Zn4Te3Se in P-43m, electrons; HSE06+SOC; Seebeck coefficient at 900 K (doping 1e+18 per cm³): -466 μV/K; Seebeck coefficient at 900 K (doping 1e+19 per cm³): -276 μV/K; Seebeck coefficient at 900 K (doping 1e+20 per cm³): -120 μV/K
lanthanum hydride oxide in P4/nmm, CB electrons; HSE06+SOC; Seebeck coefficient at 900 K (doping 1e+18 per cm³): -584 μV/K; Seebeck coefficient at 900 K (doping 1e+19 per cm³): -388 μV/K; Seebeck coefficient at 900 K (doping 1e+20 per cm³): -204 μV/K; Seebeck coefficient at 900 K (doping 1e+21 per cm³): -97 μV/K
InSb3S6 in P2_1/m, CB electrons; HSE06+SOC; Seebeck coefficient at 900 K (doping 1e+18 per cm³): -630 μV/K; Seebeck coefficient at 900 K (doping 1e+19 per cm³): -432 μV/K; Seebeck coefficient at 900 K (doping 1e+20 per cm³): -235 μV/K; Seebeck coefficient at 900 K (doping 1e+21 per cm³): -93 μV/K
Ag2HgSnTe2S2 in C2, p-type carriers; HSE06+SOC; Seebeck coefficient at 900 K (doping 1e+18 per cm³): 26 μV/K; Seebeck coefficient at 900 K (doping 1e+19 per cm³): 453 μV/K; Seebeck coefficient at 900 K (doping 1e+20 per cm³): 290 μV/K; Seebeck coefficient at 900 K (doping 1e+21 per cm³): 137 μV/K
Hf(AsO4)F in C2/m, CB electrons; HSE06+SOC; Seebeck coefficient at 900 K (doping 1e+18 per cm³): -727 μV/K; Seebeck coefficient at 900 K (doping 1e+19 per cm³): -529 μV/K; Seebeck coefficient at 900 K (doping 1e+20 per cm³): -334 μV/K; Seebeck coefficient at 900 K (doping 1e+21 per cm³): -154 μV/K
RhSbP in P2_1/c, p-type carriers; r²SCAN+SOC (remark: The undoped crystal's own electrons and holes change the coefficient by 10 μV/K or more up to 10¹⁸ per cm³ at 600 K and up to 10¹⁹ at 900 K, and the second set's often at heavier doping and lower temperature too. Those values hang on the gap, and on giving electrons and holes the same relaxation time. r2SCAN usually makes a gap too narrow. HSE06 gives these bands a gap of 0.71 eV); Seebeck coefficient at 900 K (doping 1e+18 per cm³): 138 μV/K; Seebeck coefficient at 900 K (doping 1e+19 per cm³): 258 μV/K; Seebeck coefficient at 900 K (doping 1e+20 per cm³): 295 μV/K; Seebeck coefficient at 900 K (doping 1e+21 per cm³): 133 μV/K
Na5Y4Si4O16F in I-4, CB electrons; r²SCAN+SOC; Seebeck coefficient at 900 K (doping 1e+18 per cm³): -556 μV/K; Seebeck coefficient at 900 K (doping 1e+19 per cm³): -358 μV/K; Seebeck coefficient at 900 K (doping 1e+20 per cm³): -173 μV/K
InGeSe3 in P-31m, holes; HSE06+SOC; Seebeck coefficient at 900 K (doping 1e+18 per cm³): 717 μV/K; Seebeck coefficient at 900 K (doping 1e+19 per cm³): 520 μV/K; Seebeck coefficient at 900 K (doping 1e+20 per cm³): 322 μV/K; Seebeck coefficient at 900 K (doping 1e+21 per cm³): 136 μV/K
AgPSe in Pnma, p-type carriers; HSE06+SOC; Seebeck coefficient at 900 K (doping 1e+18 per cm³): -53 μV/K; Seebeck coefficient at 900 K (doping 1e+19 per cm³): -42 μV/K; Seebeck coefficient at 900 K (doping 1e+20 per cm³): 53 μV/K; Seebeck coefficient at 900 K (doping 1e+21 per cm³): 62 μV/K
C11H16N2O6Zn in P1, CB electrons; HSE06+SOC (remark: The electrons are so heavy that they may hop rather than move in bands, which the calculation assumes); Seebeck coefficient at 900 K (doping 1e+18 per cm³): -758 μV/K; Seebeck coefficient at 900 K (doping 1e+19 per cm³): -560 μV/K; Seebeck coefficient at 900 K (doping 1e+20 per cm³): -360 μV/K; Seebeck coefficient at 900 K (doping 1e+21 per cm³): -151 μV/K
yttrium niobium oxide Y3NbO7 in P-1, p-type carriers; r²SCAN+SOC; Seebeck coefficient at 900 K (doping 1e+18 per cm³): 829 μV/K; Seebeck coefficient at 900 K (doping 1e+19 per cm³): 631 μV/K; Seebeck coefficient at 900 K (doping 1e+20 per cm³): 432 μV/K; Seebeck coefficient at 900 K (doping 1e+21 per cm³): 237 μV/K
ordered Hf0.5Ti0.5O2 in I4_1md, CB electrons; r²SCAN+SOC; Seebeck coefficient at 900 K (doping 1e+18 per cm³): -877 μV/K; Seebeck coefficient at 900 K (doping 1e+19 per cm³): -679 μV/K; Seebeck coefficient at 900 K (doping 1e+20 per cm³): -480 μV/K; Seebeck coefficient at 900 K (doping 1e+21 per cm³): -282 μV/K
BiCuP2Se6 in R-3, CB electrons; HSE06+SOC; Seebeck coefficient at 900 K (doping 1e+18 per cm³): -662 μV/K; Seebeck coefficient at 900 K (doping 1e+19 per cm³): -464 μV/K; Seebeck coefficient at 900 K (doping 1e+20 per cm³): -270 μV/K; Seebeck coefficient at 900 K (doping 1e+21 per cm³): -81 μV/K
Ba2Sr(BO3)2 in C2/m, p-type carriers; r²SCAN+SOC; Seebeck coefficient at 900 K (doping 1e+18 per cm³): 827 μV/K; Seebeck coefficient at 900 K (doping 1e+19 per cm³): 628 μV/K; Seebeck coefficient at 900 K (doping 1e+20 per cm³): 430 μV/K; Seebeck coefficient at 900 K (doping 1e+21 per cm³): 235 μV/K
Rb3HSe2O8 in C2/c, holes; r²SCAN+SOC (remark: The holes are so heavy that they may hop rather than move in bands, which the calculation assumes); Seebeck coefficient at 900 K (doping 1e+18 per cm³): 857 μV/K; Seebeck coefficient at 900 K (doping 1e+19 per cm³): 659 μV/K; Seebeck coefficient at 900 K (doping 1e+20 per cm³): 460 μV/K; Seebeck coefficient at 900 K (doping 1e+21 per cm³): 264 μV/K
Sr2MgTeO6 in C2/m, holes; r²SCAN+SOC; Seebeck coefficient at 900 K (doping 1e+18 per cm³): 837 μV/K; Seebeck coefficient at 900 K (doping 1e+19 per cm³): 638 μV/K; Seebeck coefficient at 900 K (doping 1e+20 per cm³): 440 μV/K; Seebeck coefficient at 900 K (doping 1e+21 per cm³): 244 μV/K